DFT results

compound	symmetry	functional	result
Ag3Al2Zn	Imma	r²SCAN	mean Bader atomic volume of silver 19.4 Å³; mean Bader atomic volume of zinc 14.0 Å³; mean Bader atomic volume of aluminum 12.0 Å³
Ge12La4Ni3	Pmm2	r²SCAN	V/N 20.2 Å^3/atom